{"formula": "CdFeSc4O8", "sg": "F-43m, #216", "xc": "r²SCAN+U", "site magnetic moment (max.) [μ_B]": 3.43, "saturation magnetisation μ_0M_s [T]": 0.00, "min(E_non-FM) − EFM [meV per magnetic atom]": -1}
{"formula": "K2TaCl6", "sg": "I4/mmm", "xc": "r²SCAN+rVV10", "site magnetic moment (max.) [μ_B]": 0.53, "saturation magnetisation μ_0M_s [T]": 0.00, "min(E_non-FM) − EFM [meV per magnetic atom]": -8}
{"formula": "Mn3P2", "sg": "P4_2/mcm, #132", "xc": "r²SCAN+rVV10", "site magnetic moment (max.) [μ_B]": 3.78, "saturation magnetisation μ_0M_s [T]": 0.00, "min(E_non-FM) − EFM [meV per magnetic atom]": -260}
{"formula": "CrTiS2", "sg": "P-3m1, #164", "xc": "DFT (PBE)", "site magnetic moment (max.) [μ_B]": 2.72, "saturation magnetisation μ_0M_s [T]": 0.00, "absolute spin polarisation at the Fermi level [%]": 0.0, "min(E_non-FM) − EFM [meV per magnetic atom]": -62}
{"formula": "Li10Ge5IrO18", "sg": "P2/c, #13", "xc": "DFT (r2SCAN)", "remark": "the magnetic order is undecided", "site magnetic moment (max.) [μ_B]": 0.34, "saturation magnetisation μ_0M_s [T]": 0.04, "absolute spin polarisation at the Fermi level [%]": 100}
{"formula": "Li2CaNi6Rh3", "sg": "R-3m, #166", "xc": "DFT (PBE)", "site magnetic moment (max.) [μ_B]": 0.43, "saturation magnetisation μ_0M_s [T]": 0.23, "absolute spin polarisation at the Fermi level [%]": 41, "min(E_non-FM) − EFM [meV per magnetic atom]": 5}
{"formula": "Gd6MgSb2", "sg": "P-62m, #189", "xc": "DFT (PBE)", "site magnetic moment (max.) [μ_B]": 7.41, "saturation magnetisation μ_0M_s [T]": 2.07, "absolute spin polarisation at the Fermi level [%]": 25, "min(E_non-FM) − EFM [meV per magnetic atom]": 45}
{"formula": "CoAlF6", "sg": "P-1, #2", "xc": "r²SCAN+U", "site magnetic moment (max.) [μ_B]": 3.19, "saturation magnetisation μ_0M_s [T]": 0.00, "min(E_non-FM) − EFM [meV per magnetic atom]": -2.3}